Simulation summary

Pb4LiCs3 (#63) / DFT-r2SCAN / volume per atom: 47.6 Å³/atom
BiBaO2Cl (#63) / DFT-r2SCAN / volume per atom: 22.1 Å³/atom
Ni3O2(PO4) (P-3m1) / DFT-PBE / volume per atom: 9.8 Å³/atom
TcFeI6 (#6) / r2SCAN+rVV10 / volume per atom: 36.6 Å³/atom
Ta2Ba3O8 (#148) / DFT-PBE / volume per atom: 18.0 Å³/atom
AuLiO2 (#12) / DFT-r2SCAN / volume per atom: 11.3 Å³/atom
Na3LaBr6 (P21/c) / r2SCAN+rVV10 / volume per atom: 28.5 Å³/atom
Pt2Sn3Bi3 (R-3) / DFT-r2SCAN / volume per atom: 28.0 Å³/atom